DFT results

Within r2SCAN, Be on Dy's site in Dy2O3 (Ia-3) (on the 8a site with 6 O neighbours at a mean 2.28 Å) is found to have a number of unpaired non-4f electrons (q = +3) of 0.0, a number of unpaired non-4f electrons (q = +2) of 1, a number of unpaired non-4f electrons (q = +1) of 0.0, a number of unpaired non-4f electrons (q = 0) of 1 and a number of unpaired non-4f electrons (q = -1) of 0.0.